First-principles data

crystal; space group; system; functional; remark; result
RuAl2; Fddd; (010) surface, 12.0 Å film; TASK; -; workfunction 4.7 eV
fergusonite NbLaO4; C2/c; P-for-O substitution (site 2 of 2), substitution level 1/16; LDA; doubtful: it includes the strain energy of another functional's geometry; ΔE_sub 7.3 eV
PtAgF6; R-3; neutral Ag-on-Pt antisite, 32-atom cell; r²SCAN; -; density of states within about 0.4 eV of the Fermi energy 0.500 states/eV per atom
VInCsCl6; P312; (11-20) surface plane, 13.0 Å thick; r²SCAN; not the ground state; "mean nearest-neighbor separation 2.553 Å; distance between the top and bottom atomic planes of the slab 12.82 Å; minimum interatomic distance 2.332 Å"
FeTa2K3O9; P-3m1; neutral O monovacancy (next to 1 Fe and 1 Ta), 30-atom cell, chemical potentials of the pure elements; r²SCAN; -; energy of formation 0.9 eV
Ag2Au10La; P-1; neutral Ag monovacancy (site 2 of 2), calculated in a cell of 26 atoms; WC; -; density of states within about 0.4 eV of the Fermi energy 0.290 states/eV per atom
Ag2SiS3; Cmc2_1; Fe-for-Si substitution, substitution level 1/6; PBEsol; -; "M_tot per cell 4.004 μB; largest single-site spin moment (m_max) 2.798 μB"
Cu3Au-type SnNi3; -; vanadium-for-Sn substitution, substitution level 1/8; PBEsol; -; density of states within about 0.4 eV of the Fermi energy 0.681 states/eV per atom
Hf4Sb2AsP; P-3m1; -; HISS; doubtful; density of states within about 0.4 eV of the Fermi energy 0.189 states/eV per atom
Cs5F4Cl; C2/m; (110) surface plane, 8.1 Å thick; r²SCAN; -; VBM depth below vacuum 5.4 eV
PbLaCsF6; P3; neutral F monovacancy (8-fold site), calculated in a cell of 27 atoms; HSE06; -; "computed widest band gap in the vicinity of the Fermi level 4.079 eV; computed occupied-unoccupied gap 1.331 eV; M_tot per cell 1 μB; largest single-site spin moment (m_max) 0.112 μB"
AlInPSb; P222_1; -; SOGGA11; -; computed occupied-unoccupied gap 0.079 eV